F_O in low-density a-InGaZnO₄ (4.75 g/cm³), at an O site with original bond lengths of 1.83 and 1.85 Å (Ga–O) and 1.90 Å (Zn–O) | DD-PBE0 (remark: a learned potential made the glass; not checked against measurements; one site in one model) | reaction energy for filling the oxygen vacancy with ½F₂ (charge state 0 → +1, Fermi level at the CBM, negative if favorable) -3.82 eV | reaction energy for filling the oxygen vacancy with ½F₂ (charge state +2 → +1, Fermi level at the CBM, negative if favorable) -5.82 eV